Computed values

elpasolite Cs₂LiYCl₆ (Fm3̄m) by r2SCAN+rVV10 => maximum phonon frequency 308 1/cm, ωLO,max at Γ 306 1/cm, phonon band center 136 1/cm, Debye characteristic temperature from the first moment of the phonon spectrum 261 K, largest gap in the vibrational density of states (VDOS) 61 1/cm, E_ZPE 25.3 meV/atom
orthorhombic FeSe₂F₂ (Cmmm) by r2SCAN+rVV10 (remark: has imaginary modes; may be too low, without LO-TO splitting) => maximum phonon frequency 562 1/cm